Calculated properties

Within MACE-MPA-0 (machine-learned potential), Co1 Cs1 Cu1 S2 (I-4m2, #119) (+1.5% uniaxial strain parallel to [001]) is found to have an average volume per atom of 21.7 Å3/atom.
Within MACE-MPA-0 (machine-learned potential), Ag2 Cr2 S6 Sn1 (C2/c, #15) is found to have an average volume per atom of 22.6 Å3/atom.